amorphous SiO2 surface at a coverage of 4.1 Si-CH3 groups per nm², C atom (bonded to 3 H and Al; one of 2 alike) of intact adsorbed AlMe2Cl, coverage = 0.69/nm2 | PBEsol ΔSCF on r2SCAN+rVV10 geometries (remark: its lab check passed, but had no case like this; one small patch, and a learned potential made the glass) | core-level C 1s binding energy (from the vacuum level of the adsorbate-free surface, calibrated to one measured line): 287.91 eV